Calculated properties

At the rVV10 level, Pb₃Cl₃IBr₂ (space group #146) shows a volume of 34 Å³ per atom.